DFT results

| compound | case | theory | remark | mean nearest-neighbor distance of S [Å] | displacement of S from the lattice site [Å] | mean nearest-neighbor distance of the replaced atom in the undoped host [Å] |
|---|---|---|---|---|---|---|
| AlP (F-43m) with S on 1.56% of the P sites (3.8×10²⁰ cm⁻³) | periodic array of neutral dopants, at the undoped r2SCAN lattice, site symmetry -43m | r²SCAN | not checked against measurements | 2.445 | 0.00 | 2.372 |
| SiC (polytype 3C, space group F-43m, dopant S, C-site dopant occupancy 3.12%, concentration 1.5×10²¹ cm⁻³) | periodic doping, neutral charge state, lattice vectors held at pristine r2SCAN values, -43m symmetry at the dopant | r²SCAN | not checked against measurements | 2.186 | 0.00 | 1.887 |
| hexagonal MoSe$_2$ (2H, P63/mmc) with 6.25% S occupancy of the Se site (2.0×10²¹ S atoms/cm³) | bulk van der Waals crystal, ordered neutral dopants, lattice fixed at undoped-host r2SCAN+rVV10 values, 3m site | r2SCAN+rVV10 | not checked against measurements | 2.412 | 0.15 | 2.530 |